Simulation summary

## Sr2RhPdSn4 (space group Amm2)
r2SCAN results
plasma energy ħω_p: 4.47 eV
square root of the mean-square Fermi velocity: 7.06 ×10⁵ m/s
λ × ρ0: 17.9 ×10⁻¹⁶ Ω m²
min. plasma freq.: 3.85 eV
maximum plasma frequency: 4.91 eV
product of bulk resistivity and mean free path (ρ0λ) along the optimal axis: 14.5 ×10⁻¹⁶ Ω m²

## Ca₇Bi₃O₂ (space group Cmmm, orthorhombic)
r2SCAN+rVV10 results
plasma energy ħω_p: 2.12 eV
square root of the mean-square Fermi velocity: 3.61 ×10⁵ m/s
λ × ρ0: 41.3 ×10⁻¹⁶ Ω m²
min. plasma freq.: 0.78 eV
maximum plasma frequency: 2.71 eV
product of bulk resistivity and mean free path (ρ0λ) along the optimal axis: 25.4 ×10⁻¹⁶ Ω m²

## Ni₇Sn (space group Fm3̄m, cubic)
r2SCAN results
plasma energy ħω_p: 3.98 eV
square root of the mean-square Fermi velocity: 3.00 ×10⁵ m/s
λ × ρ0: 11.7 ×10⁻¹⁶ Ω m²
spin polarization P of the electric current: 36 %

## Ba₂Pd₄Zn₃Sn (space group P4̄m2, tetragonal)
r2SCAN results
plasma energy ħω_p: 4.00 eV
square root of the mean-square Fermi velocity: 5.19 ×10⁵ m/s
λ × ρ0: 17.1 ×10⁻¹⁶ Ω m²
min. plasma freq.: 2.51 eV
maximum plasma frequency: 4.56 eV
product of bulk resistivity and mean free path (ρ0λ) along the optimal axis: 13.1 ×10⁻¹⁶ Ω m²

## MgSn₄As₅ (space group P3m1, trigonal)
r2SCAN+rVV10 results
plasma energy ħω_p: 1.07 eV
square root of the mean-square Fermi velocity: 3.46 ×10⁵ m/s
λ × ρ0: 155 ×10⁻¹⁶ Ω m²
min. plasma freq.: 0.13 eV
maximum plasma frequency: 1.30 eV
product of bulk resistivity and mean free path (ρ0λ) along the optimal axis: 104 ×10⁻¹⁶ Ω m²

## Ti₃Ru (space group Immm, orthorhombic)
r2SCAN results
plasma energy ħω_p: 3.94 eV
square root of the mean-square Fermi velocity: 3.00 ×10⁵ m/s
λ × ρ0: 10.2 ×10⁻¹⁶ Ω m²
min. plasma freq.: 3.56 eV
maximum plasma frequency: 4.48 eV
product of bulk resistivity and mean free path (ρ0λ) along the optimal axis: 7.47 ×10⁻¹⁶ Ω m²

## Ni₈Bi₈SI (space group P4, tetragonal)
r2SCAN results
plasma energy ħω_p: 2.38 eV
square root of the mean-square Fermi velocity: 3.13 ×10⁵ m/s
λ × ρ0: 28.7 ×10⁻¹⁶ Ω m²
min. plasma freq.: 1.49 eV
maximum plasma frequency: 3.54 eV
product of bulk resistivity and mean free path (ρ0λ) along the optimal axis: 13.0 ×10⁻¹⁶ Ω m²

## Y₂MgRh₄Ge₃ (space group P4̄m2, tetragonal)
r2SCAN results
plasma energy ħω_p: 3.99 eV
square root of the mean-square Fermi velocity: 4.46 ×10⁵ m/s
λ × ρ0: 15.0 ×10⁻¹⁶ Ω m²
min. plasma freq.: 3.69 eV
maximum plasma frequency: 4.14 eV
product of bulk resistivity and mean free path (ρ0λ) along the optimal axis: 13.6 ×10⁻¹⁶ Ω m²

## Sc₂Ni₃P₄ (space group P4̄m2, tetragonal)
r2SCAN results
plasma energy ħω_p: 3.55 eV
square root of the mean-square Fermi velocity: 4.64 ×10⁵ m/s
λ × ρ0: 18.8 ×10⁻¹⁶ Ω m²
min. plasma freq.: 3.22 eV
maximum plasma frequency: 3.70 eV
product of bulk resistivity and mean free path (ρ0λ) along the optimal axis: 17.7 ×10⁻¹⁶ Ω m²

## La₂Ru₄IrB₄ (space group Fmmm, orthorhombic)
r2SCAN results
plasma energy ħω_p: 3.24 eV
square root of the mean-square Fermi velocity: 3.18 ×10⁵ m/s
λ × ρ0: 16.1 ×10⁻¹⁶ Ω m²
min. plasma freq.: 2.79 eV
maximum plasma frequency: 3.52 eV
product of bulk resistivity and mean free path (ρ0λ) along the optimal axis: 14.0 ×10⁻¹⁶ Ω m²

## La₃Pt₄In₇ (space group C2/m, monoclinic)
r2SCAN results
plasma energy ħω_p: 3.10 eV
square root of the mean-square Fermi velocity: 4.16 ×10⁵ m/s
λ × ρ0: 23.3 ×10⁻¹⁶ Ω m²
min. plasma freq.: 2.23 eV
maximum plasma frequency: 4.14 eV
product of bulk resistivity and mean free path (ρ0λ) along the optimal axis: 14.2 ×10⁻¹⁶ Ω m²

## LaMg2InGa (space group I4mm)
r2SCAN results
plasma energy ħω_p: 3.49 eV
square root of the mean-square Fermi velocity: 6.20 ×10⁵ m/s
λ × ρ0: 27.0 ×10⁻¹⁶ Ω m²
min. plasma freq.: 2.61 eV
maximum plasma frequency: 3.86 eV
product of bulk resistivity and mean free path (ρ0λ) along the optimal axis: 23.6 ×10⁻¹⁶ Ω m²

## Hf₄C₂BiS (space group P6̄m2, hexagonal)
r2SCAN results
plasma energy ħω_p: 4.52 eV
square root of the mean-square Fermi velocity: 6.72 ×10⁵ m/s
λ × ρ0: 17.1 ×10⁻¹⁶ Ω m²
min. plasma freq.: 2.41 eV
maximum plasma frequency: 5.27 eV
product of bulk resistivity and mean free path (ρ0λ) along the optimal axis: 12.8 ×10⁻¹⁶ Ω m²

## LaRhSi₂ (space group P2₁/m, monoclinic)
r2SCAN results
plasma energy ħω_p: 2.69 eV
square root of the mean-square Fermi velocity: 2.79 ×10⁵ m/s
λ × ρ0: 22.0 ×10⁻¹⁶ Ω m²
min. plasma freq.: 2.31 eV
maximum plasma frequency: 2.97 eV
product of bulk resistivity and mean free path (ρ0λ) along the optimal axis: 19.5 ×10⁻¹⁶ Ω m²

## Ba2AuSn3 (space group Fmmm)
r2SCAN results
plasma energy ħω_p: 1.58 eV
square root of the mean-square Fermi velocity: 3.86 ×10⁵ m/s
λ × ρ0: 83.5 ×10⁻¹⁶ Ω m²
min. plasma freq.: 1.04 eV
maximum plasma frequency: 1.95 eV
product of bulk resistivity and mean free path (ρ0λ) along the optimal axis: 60.4 ×10⁻¹⁶ Ω m²

## La3Pd13B2 (space group P6/mmm)
r2SCAN results
plasma energy ħω_p: 3.04 eV
square root of the mean-square Fermi velocity: 4.59 ×10⁵ m/s
λ × ρ0: 25.4 ×10⁻¹⁶ Ω m²
min. plasma freq.: 3.02 eV
maximum plasma frequency: 3.08 eV
product of bulk resistivity and mean free path (ρ0λ) along the optimal axis: 25.1 ×10⁻¹⁶ Ω m²

## Zr₂Ir (space group Pnma, orthorhombic)
r2SCAN results
plasma energy ħω_p: 3.08 eV
square root of the mean-square Fermi velocity: 3.06 ×10⁵ m/s
λ × ρ0: 18.6 ×10⁻¹⁶ Ω m²
min. plasma freq.: 2.64 eV
maximum plasma frequency: 3.46 eV
product of bulk resistivity and mean free path (ρ0λ) along the optimal axis: 16.4 ×10⁻¹⁶ Ω m²

## Pr3Si2 (space group P4/mbm)
r2SCAN results
plasma energy ħω_p: 2.05 eV
square root of the mean-square Fermi velocity: 2.52 ×10⁵ m/s
λ × ρ0: 32.1 ×10⁻¹⁶ Ω m²
min. plasma freq.: 2.04 eV
maximum plasma frequency: 2.09 eV
product of bulk resistivity and mean free path (ρ0λ) along the optimal axis: 30.4 ×10⁻¹⁶ Ω m²

## SrPtZnAl (space group R3m, rhombohedral)
r2SCAN results
plasma energy ħω_p: 5.16 eV
square root of the mean-square Fermi velocity: 8.08 ×10⁵ m/s
λ × ρ0: 16.0 ×10⁻¹⁶ Ω m²
min. plasma freq.: 2.62 eV
maximum plasma frequency: 6.04 eV
product of bulk resistivity and mean free path (ρ0λ) along the optimal axis: 12.1 ×10⁻¹⁶ Ω m²

## Ba2Au2Zn15 (space group R-3m)
r2SCAN results
plasma energy ħω_p: 4.19 eV
square root of the mean-square Fermi velocity: 5.55 ×10⁵ m/s
λ × ρ0: 16.9 ×10⁻¹⁶ Ω m²
min. plasma freq.: 3.82 eV
maximum plasma frequency: 4.84 eV
product of bulk resistivity and mean free path (ρ0λ) along the optimal axis: 13.0 ×10⁻¹⁶ Ω m²

## HfTi₂ZnN (space group P4/mmm, tetragonal)
r2SCAN results
plasma energy ħω_p: 3.13 eV
square root of the mean-square Fermi velocity: 3.20 ×10⁵ m/s
λ × ρ0: 17.6 ×10⁻¹⁶ Ω m²
min. plasma freq.: 3.10 eV
maximum plasma frequency: 3.19 eV
product of bulk resistivity and mean free path (ρ0λ) along the optimal axis: 17.5 ×10⁻¹⁶ Ω m²

## Ta₄V₂Ge₃C₃ (space group C2/c, monoclinic)
r2SCAN results
plasma energy ħω_p: 3.55 eV
square root of the mean-square Fermi velocity: 4.19 ×10⁵ m/s
λ × ρ0: 18.3 ×10⁻¹⁶ Ω m²
min. plasma freq.: 3.41 eV
maximum plasma frequency: 3.69 eV
product of bulk resistivity and mean free path (ρ0λ) along the optimal axis: 17.2 ×10⁻¹⁶ Ω m²

## CoSn2 (space group C2/m)
r2SCAN results
plasma energy ħω_p: 3.84 eV
square root of the mean-square Fermi velocity: 4.44 ×10⁵ m/s
λ × ρ0: 15.4 ×10⁻¹⁶ Ω m²
min. plasma freq.: 2.93 eV
maximum plasma frequency: 4.24 eV
product of bulk resistivity and mean free path (ρ0λ) along the optimal axis: 12.3 ×10⁻¹⁶ Ω m²

## ScFeCoP2 (space group I-4m2)
r2SCAN results
plasma energy ħω_p: 3.77 eV
square root of the mean-square Fermi velocity: 3.90 ×10⁵ m/s
λ × ρ0: 14.5 ×10⁻¹⁶ Ω m²
min. plasma freq.: 3.26 eV
maximum plasma frequency: 4.62 eV
product of bulk resistivity and mean free path (ρ0λ) along the optimal axis: 10.9 ×10⁻¹⁶ Ω m²